First-principles data

MS1 run on Mg2GeSi2O8 in C2/m, (001)-oriented surface, 15.2-Å-thick slab finished: conduction band minimum below the vacuum level = 3.69 eV
LDA run on RuIr3 in P4/mmm, (110)-oriented surface, 3.8-Å-thick slab finished: average DOS within approximately ±0.2 eV of the Fermi level = 1.818 states/eV per atom
vdW-DF-cx run on V2GaC MAX phase, Y replacing vanadium (Y_{V}), 25% Y doping (remark: doubtful: the average over energy may be far from the value at the Fermi level itself, and can even change the other way) finished: average DOS within approximately ±0.4 eV of the Fermi level = 0.568 states/eV per atom
HSE06 run on CaIrP in I41md, (110)-oriented surface, 11.7-Å-thick slab finished: electron work function = 3.68 eV
PET-OMat-S (machine-learned potential) run on CaLa4N4 in I4/m, (101)-oriented surface, 8.9-Å-thick slab finished: surface energy = 0.41 J/m^2
MACE-MPA-0 (machine-learned potential) run on CrPtNi3 in C2/m (remark: without LO-TO splitting) finished: highest phonon wavenumber at q = 0 (without LO–TO splitting) = 227 cm^-1
r²SCAN+rVV10 run on manganese(II) fluorosulfate (MnS2O6F2) in P-3, neutral F vacancy defect (Vac_{F}), 33-atom simulation cell finished: cell spin magnetic moment = 14 μB
HSE06 run on pyroxene-type BiGaO3, Hf replacing Bi (Hf_{Bi}), 1-in-8 replacement (remark: doubtful: it includes the strain energy of another functional's geometry) finished: ΔE_sub = -4.56 eV
r²SCAN+SOC run on MgLa2Zn4In3 in C222, Au replacing In (Au_{In}) (4-fold site), 1-in-9 replacement finished: ΔE_sub = 0.01 eV
r²SCAN run on zirconium tungstate (ZrW2O8), S replacing O (S_{O}) (1-fold site) in a sheet, 1-in-24 replacement (remark: doubtful) finished: conduction band minimum below the vacuum level = 5.23 eV
r²SCAN+rVV10 run on 1T-silicon ditelluride in P-3m1, Bi replacing Te (Bi_{Te}), 1-in-36 replacement (remark: doubtful: it includes the strain energy of another functional's geometry) finished: ΔE_sub = 0.72 eV
r²SCAN run on Ir3Co in P-6m2, Ru replacing Co (Ru_{Co}), 1-in-9 replacement finished: ΔE_sub = 0.20 eV